DFT results

scandium-doped Hf₀.₅Zr₀.₅O₂ in the polar Pca2_1 phase, Sc on 6.25% of cation sites with compensating V_O on 1.56% of O sites, -1% biaxially strained (001) film, disorder represented by a single Hf₁₅Zr₁₅Sc₂O₆₃ SQS, concerted polarization flip, polar and spacer layers exchanging roles | DFT-PBEsol (remark: the same calculation in r2SCAN+rVV10 missed its lab check; real films switch at far lower fields) | intrinsic Ec from the steepest slope of the path (forward): 11.4 MV/cm | intrinsic Ec from the steepest slope of the path (backward): 10.4 MV/cm
Sn-doped polar orthorhombic (Pca2_1) ZrO₂ with Sn on 3.12% of the cation sites and uncompensated vacancies on 1.56% of the O sites, zero stress, one Zr₃₁SnO₆₃ SQS supercell, coherent switching path through the t-phase | DFT-PBEsol (remark: the same calculation in r2SCAN+rVV10 missed its lab check; real films switch at far lower fields) | intrinsic Ec from the steepest slope of the path (forward): 8.6 MV/cm | intrinsic Ec from the steepest slope of the path (backward): 4.8 MV/cm
wurtzite Al₀.₇₅Sc₀.₂₅N doped with 12.5% Lu on the cation sites, no applied stress, one quasirandom Al₃₀Sc₁₂Lu₆N₄₈ supercell, single-domain homogeneous reversal by way of the h-BN-type structure | r2SCAN+rVV10 (remark: this method missed its lab check; real films switch at far lower fields) | intrinsic Ec from the steepest slope of the path (forward): 13.6 MV/cm | intrinsic Ec from the steepest slope of the path (backward): 13.2 MV/cm
ZrO₂ (polar orthorhombic, No. 29) doped with Gd and Ta on 12.5% and 12.5% of the cation sites respectively, stress-free boundary conditions, one quasirandom Zr₂₄Gd₄Ta₄O₆₄ simulation cell, whole-cell polarization switching that swaps polar and spacer layers | DFT (LDA) (remark: the same calculation in r2SCAN+rVV10 missed its lab check; real films switch at far lower fields) | intrinsic Ec from the steepest slope of the path (forward): 8.6 MV/cm | intrinsic Ec from the steepest slope of the path (backward): 10.0 MV/cm